In$_{2}$AlGa$_{2}$P$_{4}$As (space group Cm, No. 8)
functional: DFT-r2SCAN
volumetric mass density: 4.327 g cm⁻³
avg. NN distance r$_{NN}$: 2.411 angstrom
lattice parameter a: 20.81 angstrom
b lattice parameter: 4.009 angstrom
c: 5.690 angstrom
cell angle beta (conventional cell): 105.9 degrees

FeRuPt$_{4}$ (space group Cmmm, No. 65)
functional: DFT-PBEsol
volumetric mass density: 18.24 g cm⁻³
avg. NN distance r$_{NN}$: 2.660 angstrom
mean bond length at the Ru site for 12-fold coordination: 2.678 angstrom
mean bond length at the Fe site for 12-fold coordination: 2.678 angstrom

Ba$_{3}$As$_{2}$P$_{4}$N$_{8}$O$_{6}$ (space group P-1, No. 2), +2.4% uniaxial strain along [001], other dimensions held
functional: r2SCANh
calculated E$_{gap}$: 5.09 eV

HfSiS$_{4}$ (space group I4$_{1}$/amd, No. 141)
functional: r2SCAN+D3(BJ)
ε(0): 13.6

Sr2TeBr2 (space group R-3m), +2.25% uniaxial strain along [0001], other dimensions held
functional: HSE06+BSE
E$_{B}$ of the lowest-lying direct exciton: 0.456 eV
E$_{opt}$ (first bright exciton): 3.474 eV
n at 589 nm including e–h interaction: 2.193

In$_{2}$PbBr$_{2}$I$_{2}$ (space group C2/m, No. 12), +1.6% biaxial strain in the (100) plane
functional: DFT-r2SCAN
total energy per atom referenced to zero strain: 1.286 meV atom⁻¹
average in-plane stress (tensile positive): 0.330 GPa

Y$_{2}$O$_{2}$Se (space group P-3m1, No. 164), +3.6% biaxial strain in the (0001) plane, other dimensions held
functional: PET-OMat-S (machine-learned potential)
total energy per atom referenced to zero strain: 32.24 meV atom⁻¹
average in-plane stress (tensile positive): 7.453 GPa

Ti$_{5}$Cu$_{3}$ (space group Im-3m, No. 229)
functional: PET-OMAD-S (machine-learned potential)
B$_{0}$: 120 GPa

PtSe6Br2 (space group P-1)
functional: r2SCAN+rVV10
average volume per atom: 27.0 A^3/atom

RuNi (space group R-3m, No. 166)
functional: r2SCAN+rVV10
N(E) within ~0.2 eV of E$_{F}$: 1.196 states/eV per atom
Fermi velocity averaged over the Fermi surface: 4.028 10⁵ m/s

Pb$_{4}$GeSn$_{3}$ (space group Cmm2, No. 35)
functional: DFT-r2SCAN
average volume per atom: 36.9 A^3/atom

B3N2P (space group I-4m2), at 20 GPa
functional: DFT-r2SCAN
lowest Γ-point phonon frequency excluding acoustic modes (imaginary reported as negative): 370.8 1/cm
mean phonon thermal conductivity κ$_{ph}$ at a temperature of 300 K: 313.8 W/(m·K)
κ$_{L}$ perpendicular to c at room temperature: 348.5 W/(m·K)
isotopically pure lattice thermal conductivity κ$_{pure}$ at room temperature, averaged over x, y and z: 353.4 W/(m·K)